Crystal  Space group  Theory  Ba 5d partial density of states at the Fermi level per eV per Ba atom  Pd 4d partial density of states at the Fermi level per eV per Pd atom  Ge 4s partial density of states at the Fermi level per eV per Ge atom  Ge 4p partial density of states at the Fermi level per eV per Ge atom
orthorhombic BaPd₅Ge₂  Immm, orthorhombic  r²SCAN  0.56  0.27  0.033  0.63